DFT results

Q: What does PET-MAD-S 1.6 (machine-learned potential) give for silver indium sulfide(100) surface (Pna21) (7.0 Å film)?
A: The surface energy is 0.39 J/m2.

Task: estimate the DFT (r2SCAN) result for Ge4ScTi(010) surface (Amm2) (9.3 Å film) (remark: doubtful: the cell's symmetry or starting geometry may have kept it from a lower structure).
Answer: surface energy 1.58 J/m2

Task: estimate the PET-OMAD-S (machine-learned potential) result for Ge3Nb4Ti(100) surface (I4/mcm) (10.1 Å film).
Answer: surface energy 2.36 J/m2

Q: What does DFT (PBEsol) give for MoTa(110) surface (Pmmm) (11.7 Å film)?
A: The surface energy is 3.25 J/m2.